crystal  symmetry  functional  magnetic moment [μB per atom]
SrSc4Pd5  P4/mmm  r2SCAN meta-GGA  0.0
Mg$_4$TeSe$_2$S  P$\bar{4}$m2  HSE06 hybrid DFT  0.0
Tl4TeSe5  I4/m  r²SCAN+rVV10  0.0
Be$_2$PbGeP$_4$  I$\bar{4}$  r2SCAN meta-GGA  0.0